[WC] Pt₃In(0001) surface [#194], 4.6 Å thick: density of states within about 0.2 eV of the Fermi level = 1.064 states/eV per atom